Calculated properties

Mo(110) with adsorbed AlCl3 and no other surface species or termination layer, molecularly adsorbed at 0.89 per nm² by vdW-DF2 (remark: at best metastable, as a reacted form is lower in r2SCAN+rVV10) -> d_min(Al_ads-Mo_surf) 2.66 Å